First-principles data

With PBE+D3(BJ), we obtain for Mg2Ge2AsP3 [C2] (remark: doubtful: it includes the strain energy of another functional's geometry) a ΔH_mix relative to MgGeP2 (I-42d) and MgGeAs2 (I-42d) of 2.139 meV/atom.